AgZnGaS$_3$ [I$\bar{4}$2d, No. 122], carriers: holes; HSE06 with spin-orbit coupling where it matters, at 300 K; HSE06 hole DOS mass 1.52 m_e
SbAsSe$_3$ [Pnma, No. 62]; HSE06 with spin-orbit coupling where it matters, at 300 K; HSE06 hole DOS mass 1.01 m_e
Ba$_2$VN$_3$ [Cmce, No. 64]; HSE06 with spin-orbit coupling where it matters, at 300 K; HSE06 hole DOS mass 1.56 m_e; electron density-of-states effective mass (HSE06) 0.95 m_e
Sr$_2$PrInSe$_5$ [Cmc2$_1$, No. 36]; HSE06 (remark: without spin-orbit coupling); HSE06 hole DOS mass 2.42 m_e; electron density-of-states effective mass (HSE06) 0.27 m_e; valence-band N$_v$*K* at the HSE06 level 1.8; HSE06 hole effective mass along the lightest direction 0.93 m_e; maximum effective mass of holes over all directions with the HSE06 hybrid functional 5.92 m_e; smallest HSE06-calculated vertical energy distance from the hole band to the next band near the VB edge 0.00 eV
In$_3$AsSe$_2$S [Pmn2$_1$, No. 31]; HSE06 with spin-orbit coupling where it matters, at 300 K; HSE06 hole DOS mass 2.27 m_e
BaTe3O7 [P21/c]; HSE06 with spin-orbit coupling where it matters, at 300 K; HSE06 hole DOS mass 16.05 m_e; electron density-of-states effective mass (HSE06) 4.24 m_e
KIn$_5$S$_8$ [Cm, No. 8]; HSE06 with spin-orbit coupling where it matters, at 300 K; HSE06 hole DOS mass 2.95 m_e
CuAl$_3$P$_2$Se$_2$ [P$\bar{4}$m2, No. 115]; HSE06 with spin-orbit coupling where it matters, at 300 K; HSE06 hole DOS mass 1.30 m_e
zinc-blende AlN, carriers: holes; HSE06 with spin-orbit coupling where it matters, at 300 K; HSE06 hole DOS mass 7.09 m_e
TiSn$_2$O$_4$ [P4$_2$/mbc, No. 135]; HSE06 with spin-orbit coupling where it matters, at 300 K; HSE06 hole DOS mass 3.03 m_e
Ga3PSe3 [Pmn21]; HSE06 with spin-orbit coupling where it matters, at 300 K; HSE06 hole DOS mass 1.72 m_e; electron density-of-states effective mass (HSE06) 0.18 m_e
Li2NiO3 [C2/m]; HSE06 with spin-orbit coupling where it matters, at 300 K; HSE06 hole DOS mass 8.40 m_e
α-B2O3 [P3121]; HSE06 with spin-orbit coupling where it matters, at 300 K; HSE06 hole DOS mass 23.37 m_e
SnO [Cmce]; HSE06 with spin-orbit coupling where it matters, at 300 K; HSE06 hole DOS mass 1.64 m_e
defect chalcopyrite CdIn2Te4 [I-4], carriers: holes; HSE06 with spin-orbit coupling where it matters, at 300 K; HSE06 hole DOS mass 0.46 m_e
Ca$_3$Al$_2$P$_4$ [C2/c, No. 15]; HSE06 with spin-orbit coupling where it matters, at 300 K; HSE06 hole DOS mass 0.49 m_e
HgAl2S4 [I-4]; HSE06 with spin-orbit coupling where it matters, at 300 K; HSE06 hole DOS mass 5.73 m_e
chalcopyrite CuAlS2 [I-42d]; HSE06 with spin-orbit coupling where it matters, at 300 K; HSE06 hole DOS mass 1.19 m_e
stannite CuZn$_2$GaSe$_4$ [I$\bar{4}$2m, No. 121]; HSE06 with spin-orbit coupling where it matters, at 300 K; HSE06 hole DOS mass 0.70 m_e
Cs2PSe5 [P-1]; HSE06 with spin-orbit coupling where it matters, at 300 K; HSE06 hole DOS mass 3.89 m_e; electron density-of-states effective mass (HSE06) 1.74 m_e
Ag$_2$In$_2$Se$_3$S [C2, No. 5]; HSE06 with spin-orbit coupling where it matters, at 300 K; HSE06 hole DOS mass 0.59 m_e
AgIn$_3$P$_2$Se$_2$ [P$\bar{4}$m2, No. 115]; HSE06 with spin-orbit coupling where it matters, at 300 K; HSE06 hole DOS mass 0.67 m_e
wurtzite-derived Zn$_3$WN$_4$; HSE06 with spin-orbit coupling where it matters, at 300 K; HSE06 hole DOS mass 1.27 m_e
ZnSiAsP [I2$_1$2$_1$2$_1$, No. 24]; HSE06 with spin-orbit coupling where it matters, at 300 K; HSE06 hole DOS mass 0.48 m_e